First-principles data

| Compound | Case | Theory | Remark | Quadrupole coupling C_Q of ¹⁷O [MHz] |
|---|---|---|---|---|
| a-In-Zn-O (cation ratio In:Zn = 2:1) | O atom (bonded to 4 In at 2.15 to 2.51 Å), defect-free, quenched sample 6 | LAK on r²SCAN geometries | such values missed their lab check; a learned potential made the glass | 2.28 |
| a-In-Zn-O (cation ratio In:Zn = 5:1) | O atom (bonded to 4 In at 2.13 to 2.33 Å), defect-free, quenched sample 6 | LAK on r²SCAN geometries | such values missed their lab check; a learned potential made the glass | 1.81 |